Formula; System; Theory; Remark; Stable charge state q at EF = EV (amorphous InGaZn4O7) [e]; Stable charge q with the Fermi energy at the amorphous InGaZn4O7 conduction-band edge [e]
O interstitial near the amorphous Al2O3/amorphous InGaZn4O7 interface; within the a-Al2O3 film, 1.4 Å away from interface no. 2, (2 Al, 1 In)-coordinated at net charge +1, (2 Al, 1 In)-coordinated at net charge -2; HSE06 hybrid DFT; "one site in one model; shallow levels aren't counted; the defect moves or rebonds away from this site; its depth differs with its charge"; 1; -2
O interstitial near the amorphous HfO2/amorphous InGaZn4O7 interface; 0.5 Å into the amorphous InGaZn4O7 from interface 1, bonded to 1 Ga + 1 Hf + 1 O at charge 0, bonded to 1 Ga + 1 Hf + 2 Zn at charge -2; r2SCAN meta-GGA; "one site in one model; shallow levels aren't counted"; 0.00; -2